DFT results

Within r2SCAN, a neutral Rh-site vacancy (11-fold site) in Mg5Rh4Ga2 (space group No. 2) (33-atom cell, μ_i = μ_i(pure element)) is found to have a formation energy E_f of 1.9 eV.
Neutral interstitial Ga in LiGaAs2O7 (space group No. 5) (33-atom cell, μ_i = μ_i(pure element)) was studied in HSE06 (remark: doubtful: it includes the strain energy of another functional's geometry), where its formation energy E_f equals 2.7 eV.
Within r²SCAN+rVV10, a neutral Mn vacancy in Mn6N (space group C2/m) (28-atom cell, Mn-rich) (remark: doubtful: it includes the strain energy of another functional's geometry) is found to have a formation energy E_f of -3.8 eV.
Within r²SCAN-L, neutral antisite Nb on the Ti sublattice in TiTa2NbC4 (space group No. 123) (32-atom cell, μ_i = μ_i(pure element)) (remark: doubtful: it includes the strain energy of another functional's geometry) is found to have a formation energy E_f of 1.0 eV.
Within PET-MAD-S 1.6 (machine-learned potential), a neutral Hg vacancy (site 1 of 5) in MgHg5SeTe5 (space group P1) (36-atom cell, from the pure elements) is found to have a formation energy E_f of 1.5 eV.
Within r2SCAN, neutral interstitial Zn in Zr8ZnN4 (space group No. 2) (26-atom cell, μ_i = μ_i(pure element)) is found to have a formation energy E_f of 1.2 eV.
Within r²SCAN+D3(BJ), a neutral Ag vacancy in K4AgAuP2 (space group C2/m) (32-atom cell, from the pure elements) (remark: doubtful: it includes the strain energy of another functional's geometry) is found to have a formation energy E_f of 1.3 eV.
Within r2SCAN, a neutral S-site vacancy (site 1 of 2) in Cd2OS (space group No. 8) (32-atom cell, μ_i = μ_i(pure element)) is found to have a formation energy E_f of 2.5 eV.
Neutral antisite In on the Te sublattice in In2Te (space group No. 164) (54-atom host supercell, In-rich regime) was studied in PBEsol (remark: doubtful), where its formation energy E_f equals 0.5 eV.
A neutral Cu-site vacancy in Li3CuCl4 (space group No. 160) (32-atom cell, μ_i = μ_i(pure element)) was studied in r²SCAN+rVV10, where its formation energy E_f equals -0.1 eV.
Neutral antisite Ga on the Y sublattice in Y2PtCu4Ga3 (space group No. 115) (30-atom cell, μ_i = μ_i(pure element)) was studied in BEEF-vdW (remark: doubtful: it includes the strain energy of another functional's geometry), where its formation energy E_f equals 2.7 eV.
Within PBEsol, neutral antisite C on the N sublattice in MnHgC4N4S4 (space group No. 1) (28-atom cell, μ_i = μ_i(pure element)) (remark: doubtful: it relaxed to a cell whose proportions differ from the given one's by over 8%) is found to have a formation energy E_f of 3.0 eV.
Within MACE-MPA-0 (machine-learned potential), a neutral Br vacancy in Tl2PdBr4 (space group P4/mmm) (28-atom cell, from the pure elements) is found to have a formation energy E_f of 1.9 eV.
Within rev-vdW-DF2, a neutral C vacancy in simple hexagonal graphite (C) (72-atom cell, μ_i = μ_i(pure element)) (remark: doubtful) is found to have a formation energy E_f of 8.0 eV. As measured, C (graphite, P63/mmc) has a vacancy formation energy of 7 eV.
Within HSE06, a neutral In-site vacancy in Pd2ZnIn (space group No. 123) (32-atom cell, μ_i = μ_i(pure element)) (remark: doubtful: it includes the strain energy of another functional's geometry) is found to have a formation energy E_f of 1.3 eV.
Within HSE06, neutral H at an interstitial site in IrPt7 (space group No. 225) (32-atom host supercell, Ir-rich regime) (remark: doubtful: it includes the strain energy of another functional's geometry) is found to have a formation energy E_f of 0.4 eV.
A neutral Mo-site vacancy (site 3 of 3) in TiMo7 (space group No. 166) (32-atom host supercell, Ti-rich regime) was studied in HSE06 (remark: doubtful: it includes the strain energy of another functional's geometry), where its formation energy E_f equals 4.4 eV.
Within PBEsol, neutral antisite Ba on the Sr sublattice in BaSr4Ca4 (space group No. 139) (27-atom cell, μ_i = μ_i(pure element)) is found to have a formation energy E_f of 0.0 eV.
A neutral Al-site vacancy (next to 2 Al and 10 Pt) in Pt11Al5 (space group No. 10) (32-atom host supercell, Pt-rich regime) was studied in mBEEF (remark: doubtful: it includes the strain energy of another functional's geometry), where its formation energy E_f equals 0.7 eV.
Within HSE06, neutral He at an interstitial site in MgIn4Ga4 (space group No. 139) (27-atom cell, μ_i = μ_i(pure element)) (remark: doubtful: it includes the strain energy of another functional's geometry) is found to have a formation energy E_f of 2.5 eV.
Neutral interstitial Sc in Fr2ScInCl6 (space group No. 225) (30-atom cell, μ_i = μ_i(pure element)) was studied in SCAN+rVV10 (remark: doubtful: it includes the strain energy of another functional's geometry), where its formation energy E_f equals 2.7 eV.
Within PBEsol, a neutral C interstitial in HfRhNi2 (space group P4/mmm) (32-atom cell, from the pure elements) is found to have a formation energy E_f of -0.8 eV.
Within LDA, neutral H at an interstitial site in CoPbO6At (space group No. 149) (27-atom cell, μ_i = μ_i(pure element)) (remark: doubtful: it includes the strain energy of another functional's geometry) is found to have a formation energy E_f of 2.1 eV.
A neutral Co-site vacancy (next to 6 Co and 6 Ru) in Ru3Co5 (space group No. 35) (32-atom host supercell, Ru-rich regime) was studied in MACE-MPA-0 (machine-learned potential), where its formation energy E_f equals 2.0 eV.